Calculated properties

r²SCAN predicts that an ordered alloy with Te on 1 of 16 Si sites in Si in Fd-3m (neutral Si15Te cell of symmetry F-43m, in shear on (111) along [11-2], other stresses relaxed) has a distance between the Si-Si neighbours that the load stretches most (at 14% shear strain) of 2.354 Å, a distance between the Si-Si neighbours that the load stretches most (at 17.5% shear strain) of 2.364 Å, a distance between the Si-Si neighbours that the load stretches most (at 21% shear strain) of 2.373 Å, a distance between the Si-Si neighbours that the load stretches most (at 24.5% shear strain) of 2.384 Å, a distance between the Si-Si neighbours that the load stretches most (at 28% shear strain) of 2.395 Å and a distance between the Si-Si neighbours that the load stretches most (at 31.5% shear strain) of 2.405 Å.
r²SCAN predicts that CoSi2 in Fm-3m (C1 (fluorite) structure, hydrostatic pressure held at 8 GPa, pulled along [111] with the remaining stresses relaxed to that hydrostatic state, stress and strain zeroed after pressurization) (remark: the structure may change to another form before the highest stress; past the first instability in r2SCAN) has a distance between the Si-Si neighbours that the load stretches most (at 25% tensile strain) of 3.086 Å, a distance between the Si-Si neighbours that the load stretches most (at 27.5% tensile strain) of 3.128 Å, a distance between the Si-Si neighbours that the load stretches most (at 30% tensile strain) of 3.172 Å, a distance between the Si-Si neighbours that the load stretches most (at 32.5% tensile strain) of 3.217 Å and a distance between the Si-Si neighbours that the load stretches most (at 35% tensile strain) of 3.258 Å.